MgO (Fm-3m), S on O's site, net spin 1 μB at charge +1 and 0 μB at charge 0 | DD-r2SCAN | (0/+) CTL above the VBM 1.49 eV | (0/+) CTL below the CBM 7.13 eV
an adatom of Ru on free-standing monolayer 2H-MoS2 | r2SCAN+rVV10 (remark: such values missed their lab check) | (0/+) CTL above the VBM 0.56 eV | (0/+) CTL below the CBM 1.21 eV | (+1/0) transition level referenced to vacuum -5.60 eV | (-/0) CTL above the VBM 1.62 eV | (-/0) CTL below the CBM 0.15 eV | (0/-1) transition level referenced to vacuum -4.54 eV